{"formula": "NaFeO2", "sg": "I-42d", "case": "element: Fe", "xc": "PBEsol+U+V (U and V by linear response)", "largest moment of an atom by PBEsol+U+V [μB]": 3.61}